Calculated properties

We ran HSE06 on r2SCAN geometries on a Zn atom (bonded to 4 O at 1.98 to 2.01 Å) in amorphous phase of InGaZnO4 (3 K/ps quench) (quenched sample no. 8, free of defects) (remark: such values missed their lab check; a learned potential made the glass) and found that its C_Q(⁶⁷Zn) is -13.1 MHz.